Calculated properties

* Mo1 Pt1 Se6 Sn1 (space group #8): vdW-DF2 (remark: doubtful: it includes the strain energy of another functional's geometry) enthalpy of formation -0.15 eV/atom
* La3In2Ga (space group P-3m1): DFT-PBEsol enthalpy of formation -0.52 eV/atom
* Ag2 Au1 Cu5 In6 Sn2 (space group #42): DFT-PBEsol enthalpy of formation -0.01 eV/atom
* Ag2PbBr4 (space group C2/m): SG4 (remark: doubtful: it includes the strain energy of another functional's geometry) enthalpy of formation -0.57 eV/atom